DFT results

Task: estimate the r2SCAN meta-GGA result for ordered Ta0.5Nb0.5C (P-6m2, #187) (remark: doubtful).
Answer: density of states at the Fermi level 0.456 states/eV per atom and mean Fermi velocity 6.014 10⁵ m/s

Task: estimate the DFT-LDA result for Cr3Si-type Nb3Si (remark: doubtful).
Answer: density of states at the Fermi level 1.263 states/eV per atom

Q: What does WC give for NaAu5 (P6/mmm)?
A: The density of states at the Fermi level is 0.232 states/eV per atom.

Task: estimate the GGA-PBE result for LaAgO2 (P-6m2, #187) (biaxial ε∥ = -4.5%, (0001) plane).
Answer: density of states at the Fermi level 0.017 states/eV per atom, energy relative to the unstrained cell 37.84 meV/atom and mean in-plane stress, positive in tension -8.178 GPa

Q: What does DFT-LDA give for W?
A: The density of states at the Fermi level is 0.476 states/eV per atom and the mean Fermi velocity is 8.092 10⁵ m/s.

Task: estimate the WC result for MnS (P63/mmc, #194) (9 GPa).
Answer: density of states at the Fermi level 0.257 states/eV per atom and largest spin moment on one atom 2.782 μB
Measurements on MnS (α, Fm-3m) at ambient pressure find an ordered moment of 5 μB (for Mn, 4.2 K).

Task: estimate the GGA-PBE result for InGaAsN (I212121, #24).
Answer: density of states at the Fermi level 0.007 states/eV per atom

Q: What does revTPSS give for Mn4Bi3As (P-6m2)?
A: The density of states at the Fermi level is 0.454 states/eV per atom, the spin polarisation near the Fermi level is 19.57 % and the largest spin moment on one atom is 3.553 μB.

Q: What does WC+SOC give for ordered GaP0.5Sb0.5 (R-3m, #166)?
A: The density of states at the Fermi level is 0.425 states/eV per atom and the mean Fermi velocity is 11.16 10⁵ m/s.

Q: What does r2SCAN meta-GGA give for Al4C2Ge (R3m, #160) (3 GPa)?
A: The density of states at the Fermi level is 0.212 states/eV per atom.

Task: estimate the optB88-vdW result for Nb3CrN4 (Imm2) (at 12 GPa).
Answer: density of states at the Fermi level 0.341 states/eV per atom

Task: estimate the DFT-LDA result for VS2 (P-3m1, #164) (biaxial ε∥ = +3.6%, (0001) plane).
Answer: density of states at the Fermi level 0.991 states/eV per atom, mean Fermi velocity 2.581 10⁵ m/s and mean in-plane stress, positive in tension 7.364 GPa

Task: estimate the GGA-PBEsol result for PtPdCo2Si4 (Pm, #6) (under uniaxial strain of -1% in the [010] direction).
Answer: density of states at the Fermi level 0.274 states/eV per atom

Q: What does GGA-PBE give for SnSi2 (Fm-3m, #225)?
A: The density of states at the Fermi level is 0.640 states/eV per atom and the energy relative to the C2/m structure is 633.4 meV/atom.

Task: estimate the r2SCAN meta-GGA result for Pr2NiTiO6 (Fm-3m, #225).
Answer: density of states at the Fermi level 2.043 states/eV per atom, spin polarisation near the Fermi level 100 % and largest spin moment on one atom 2.032 μB

Q: What does GGA-PBE give for BaSrTa2O6 (P4/mmm, #123) (under uniaxial strain of +0.8% in the [100] direction) (remark: doubtful: the k-mesh, or the interpolation on it, may be too coarse)?
A: The density of states at the Fermi level is 0.245 states/eV per atom.

Task: estimate the revPBE+SOC result for K2WCl6 (Fm-3m, #225).
Answer: density of states at the Fermi level 1.683 states/eV per atom

Q: What does r2SCAN meta-GGA give for C15 HfV2?
A: The density of states at the Fermi level is 2.443 states/eV per atom.

Task: estimate the GGA-PBEsol result for Ag5As (R32, #155).
Answer: density of states at the Fermi level 0.261 states/eV per atom

Q: What does optB88-vdW give for ZrN (P-6m2, #187) (lattice parameters set to NbN values)?
A: The density of states at the Fermi level is 0.736 states/eV per atom and the mean Fermi velocity is 3.362 10⁵ m/s.

Task: estimate the GGA-PBE result for Au7Ag (Pmmm) (-0.75% uniaxial strain along [001]).
Answer: density of states at the Fermi level 0.281 states/eV per atom

Q: What does r2SCAN meta-GGA give for Pb2BiAsO6 (P4/mmm, #123)?
A: The density of states at the Fermi level is 0.164 states/eV per atom.

Task: estimate the GGA-PBEsol result for TiWAl6 (P4/mmm, #123).
Answer: density of states at the Fermi level 0.374 states/eV per atom

Q: What does GGA-PBE give for ordered W0.5Mo0.5 (Cmmm, #65) (biaxial ε∥ = +1%, (100) plane)?
A: The density of states at the Fermi level is 0.522 states/eV per atom, the mean Fermi velocity is 7.745 10⁵ m/s, the energy relative to the unstrained cell is 5.353 meV/atom and the mean in-plane stress, positive in tension is 5.443 GPa.

Task: estimate the TPSS result for ordered Zr0.5Ti0.5H2 (C2/m, #12).
Answer: density of states at the Fermi level 0.299 states/eV per atom

Q: What does r2SCAN meta-GGA give for delta′-Ti2N (biaxial ε∥ = -3%, (001) plane)?
A: The density of states at the Fermi level is 0.355 states/eV per atom, the energy relative to the unstrained cell is 37.94 meV/atom and the mean in-plane stress, positive in tension is -17.26 GPa.

Q: What does DFT-LDA give for CuZnInSb2 (Pmmm, #47) (remark: doubtful)?
A: The density of states at the Fermi level is 0.459 states/eV per atom.

Task: estimate the r2SCAN meta-GGA result for TiSiS2 (Pmm2, #25).
Answer: density of states at the Fermi level 0.163 states/eV per atom and mean Fermi velocity 3.957 10⁵ m/s

Task: estimate the RPBE result for FeIr3Sn4 (R3) (+2.4% biaxial strain in the (0001) plane) (remark: not the ground state).
Answer: density of states at the Fermi level 0.576 states/eV per atom, spin polarisation near the Fermi level -52.20 % and largest spin moment on one atom 1.985 μB

Task: estimate the DFT-LDA result for SnCuO2 (P4mm, #99) (remark: doubtful).
Answer: density of states at the Fermi level 0.465 states/eV per atom and mean Fermi velocity 3.252 10⁵ m/s

Task: estimate the r2SCAN meta-GGA result for a 2D sheet of MgP2ZrS6.
Answer: density of states at the Fermi level 0.440 states/eV per atom

Q: What does DFT-LDA give for NiSi (P63/mmc, #194)?
A: The density of states at the Fermi level is 0.485 states/eV per atom and the mean Fermi velocity is 6.899 10⁵ m/s.